{"formula": "CdPb4Se5", "sg": "I4/mmm", "case": "+1% biaxial strain parallel to (110)", "xc": "DFT-r2SCAN", "average electron effective mass [m0]": 0.22}
{"formula": "Mg4NiSTe4", "sg": "I-4", "xc": "mBEEF", "magnetic moment per atom [μ_B/atom]": 0.2}
{"formula": "Rh4Zn3P", "sg": "I4/mmm", "xc": "DFT-PBEsol", "incompressibility [GPa]": 213}
{"formula": "Ba7GaBi2O2", "sg": "I4/mmm", "xc": "MACE-MPA-0 (machine-learned potential)", "frequency of the lowest Γ-point optical mode (negative values denote imaginary frequencies) [cm⁻¹]": 24.31}
{"formula": "BiVCl6", "sg": "R-3", "xc": "DFT-HSE06", "theoretical energy gap [eV]": 2.6}
{"formula": "Ca2AlTaO6", "sg": "Fm-3m", "xc": "DFT-HSE06", "heat of formation [eV per atom]": -3.2}
{"formula": "Pt5Cu", "sg": "Cmmm", "case": "lattice fixed to that of Pt5Au", "xc": "DFT-r2SCAN", "electronic DOS in a window of about ±0.2 eV centered on the Fermi energy [states/eV per atom]": 1.030}
{"formula": "WAlO4", "sg": "Cmmm", "xc": "WC", "electronic DOS in a window of about ±0.2 eV centered on the Fermi energy [states/eV per atom]": 0.213}
{"formula": "PbZnSnS3", "sg": "P3m1", "case": "lattice fixed to that of PbCdSnS3", "xc": "DFT-r2SCAN", "theoretical energy gap [eV]": 0.7}
{"formula": "LiCa2AgCl6", "sg": "R3", "case": "+2% biaxial strain in the (0001) plane, other dimensions held", "xc": "AM05", "average electron effective mass [m0]": 0.53}
{"formula": "RbTe", "sg": "Pbam", "xc": "DFT-r2SCAN", "volume per atom [Å3/atom]": 40}
{"formula": "Ti4ZnRh", "sg": "P4/nmm", "case": "uniaxial [110] strain of -1.5%", "xc": "DFT-PBEsol", "electronic DOS in a window of about ±0.4 eV centered on the Fermi energy [states/eV per atom]": 0.728, "strain energy [meV atom⁻¹]": 1.839, "uniaxial stress σ (positive in tension) [GPa]": -2.216}